DFT results

Within r2SCAN, YSc4GaN6 [P2/m] (+1.5% uniaxial strain along [100]) is found to have a mean electron mass of 0.29 electron masses.